glassy InGaZnO4, Zn atom (bonded to 5 O; 2.54 Å from the defect) at an O vacancy holding two H (charge 0; as two H on metals; the missing O was bonded to 3 In and 1 Ga; nearest metals Ga at 1.7 Å, In at 2.1 Å, In at 2.3 Å, In at 2.6 Å and Zn at 3.4 Å)
functional: r²SCAN
remark: not checked against measurements; a learned potential made the glass; with the core hole its sign may differ
ΔEB(Zn 1s, initial state) with respect to the pristine-film Zn average: 0.27 eV
Zn 1s BE shift (initial state only, same atom, defective minus pristine): 0.01 eV